Computed values

r2SCAN meta-GGA gives an O atom (bonded to 1 In, 1 Ga and 2 Zn; 2.56 Å from the defect) at an O vacancy (charge +2; the missing O was bonded to 2 Ga and 2 Zn; nearest metals Zn at 1.8 Å, Zn at 2.5 Å, Ga at 2.5 Å, Ga at 2.6 Å and Zn at 3.5 Å) in amorphous InGaZnO4 of low density (5.24 g/cm³) (remark: not checked against measurements; a learned potential made the glass; includes a lasting rearrangement of the glass; without the cell's charged background, about 0.2 eV higher per unit of positive charge; with the core hole its sign may differ) an initial-state O 1s binding-energy shift (relative to its element's mean in the defect-free film) of 0.13 eV and an initial-state O 1s binding-energy shift (relative to the same atom without the defect) of 0.23 eV.